First-principles data

- CoAsS in Pmn21, (010) surface, 18.1 Å film: HISS calculated energy gap 0.00 eV [measured: bulk CoAsS (cobaltite, Pca21): band gap 0.6 eV (298 K)]
- HfRuSi in Pnma, No. 62: vdW-DF-cx calculated energy gap 0.00 eV